Simulation summary

Calculations on Nb substituting for Rh at the Σ3 (112)[1-10] symmetric tilt grain boundary in RhAl with the CsCl structure (preferred segregation site, areal solute density 1/0.87 nm⁻²) with r2SCAN meta-GGA yield a shortest Nb-Al distance from the solute of 2.60 Å, a shortest Nb-Rh distance from the solute of 2.90 Å, a Bader charge of the Nb solute of -0.08 e, a Hirshfeld magnetic moment of the Nb solute of 0.00 μB and a Voronoi volume of the Nb solute of 14.8 Å³. With TASK, we obtain for O interstitial near the amorphous ZrO2/amorphous Al2O3 interface (depth 4.3 Å in amorphous ZrO2 measured from interface 1, bonds to 1 O and 2 Zr in the +2 charge state and to 3 Zr in the -2 state) (remark: one site in one model; a metastable level in HSE06; the same calculation in HSE06 missed its lab check) a transition level above valence band of amorphous ZrO2 (0/-1) of 1.54 eV. With r²SCAN+rVV10, we obtain for the reaction O-H* + SiCl4 → O-SiCl3* + HCl (first ligand exchange) on Ge(100)-(2×1), with one OH and one H on each dimer, and every OH on the same side of the row (1.28 nm² cell) a zero-point correction to the activation barrier (from the adsorbed state) of -0.02 eV, a zero-point correction to the transition-state energy (relative to the separated reactants) of 0.02 eV, a zero-point correction to the adsorption energy before reaction of 0.03 eV and a zero-point correction to the reaction energy (from the separated reactants to the separated products) of -0.10 eV. Calculations on an orthorhombic (Pca2_1) Hf0.5Zr0.5O2(001) ferroelectric capacitor with W(110) electrodes at zero bias (8 cation planes thick, ordered alloy, bcc W strained to fit the film, abrupt single-domain model, polarization counted from cubic fluorite, polarized from bottom to top, one added O atom between cation planes 5 and 6 from the bottom, one per 79 Å², neutral cell, planes counted from the interface the polarization points away from) with r²SCAN+rVV10 (remark: not checked against measurements) yield a defect-induced band shift relative to the Fermi level in cation plane 7 of 0.20 eV and a defect-induced band shift relative to the Fermi level in cation plane 8 of -0.11 eV. With DFT-LDA, we obtain for an antiparallel bilayer of H-WTe2 on GaS in AbbA CbC stacking (site order bottom to top, uppercase = anion, coherently strained layers) (remark: not checked against measurements) an energy relative to AbbA BaB stacking of 23.25 meV per unit cell, an interlayer spacing between the facing atomic planes of 3.280 Å, an electrostatic potential step (vacuum above minus below) of 15.2 mV, an interlayer shear mode of rigid layers of 12.2 cm-1 and an interlayer breathing mode of rigid layers of 23.1 cm-1. With PBE0-D3(BJ)//ωB97X-D3(BJ), we obtain for the reactant complex of the gas-phase protolysis Ir(hfac)(CO)2 + N2H4 → Ir(NH2NH)(CO)2 + Hhfac (singlet; Hhfac: hexafluoroacetylacetone (enol), hfac: hexafluoroacetylacetonate) (remark: not checked against measurements) an enthalpy at 298 K relative to the separated reactants of -29.0 kJ/mol. With harmonic transition-state theory on RPBE//rev-vdW-DF2, we obtain for the reaction CH3* → CH2* + H* on Si-terminated Mo3Si(110) precovered with 7.4 CH3 per nm² (A = 1.35 nm²) (remark: the layer has a lower arrangement that the search missed; the barrier may be too high, as the path starts above the reactants' lowest state) a log10 of the forward rate constant in s⁻¹ (200 °C) of 2.2, a log10 of the forward rate constant in s⁻¹ (300 °C) of 4.1 and a log10 of the forward rate constant in s⁻¹ (400 °C) of 5.5. Calculations on an O atom (neighbours Zn at 1.93 Å (which has 5 O), Zn at 1.95 Å (4 O), Ga at 2.05 Å (5 O), In at 2.47 Å (4 O); 3.47 Å from the defect) at an O vacancy (charge 0; the missing O was bonded to 1 In, 1 Ga and 1 Zn; nearest metals Ga at 1.5 Å, In at 1.8 Å, Zn at 2.5 Å, Ga at 3.3 Å and Ga at 3.5 Å) in amorphous In-Ga-Zn-O (In:Ga:Zn = 1:4:1) with LAK ΔSCF on r²SCAN geometries (remark: not checked against measurements; a learned potential made the glass) yield a core-level O 1s binding-energy shift (relative to its element's mean in the defect-free film) of -0.79 eV.